r²SCAN+rVV10 run on copper (100) surface, bare before adsorption, with 3.9 × 10¹⁴ S atoms/cm² adsorbed, 1.01 nm^2 surface supercell (remark: from a provisional projection) finished: mean S-Cu ICOHP (added S bonded to 4 Cu) = -2.00 eV, mean S-Cu bond order ICOBI (added S bonded to 4 Cu) = 0.29